First-principles data

At the PBEsol level, Nb3VSi2Sn2 (space group P-6m2) shows a formation energy of -0.22 eV per atom.

At the PET-OMat-S (machine-learned potential) level, Ti<sub>5</sub>SnSi<sub>2</sub> (space group I4/mcm) shows a formation energy of -0.62 eV per atom.

According to PET-OMat-S (machine-learned potential), PtCu<sub>6</sub>Pb (space group P-6m2) has a formation energy of 0.05 eV per atom.

At the PBEsol level, In<sub>2</sub>Al<sub>3</sub>PAs<sub>4</sub> (space group Imm2) shows a formation energy of -0.34 eV per atom.

According to r2SCAN, TiCr<sub>5</sub>In<sub>2</sub> (space group P-4m2) has a formation energy of 0.48 eV per atom.

At the LDA level, PtAuPb<sub>2</sub> (space group P-3m1) shows a formation energy of -0.06 eV per atom.

According to HSE06, MgCd5S4Te2 (space group P3m1) has a formation energy of -0.75 eV per atom.

According to MACE-MPA-0 (machine-learned potential), La2AsBr2 (space group P-3m1, no. 164) (remark: doubtful: it includes the strain energy of another functional's geometry) has a formation energy of -1.92 eV per atom.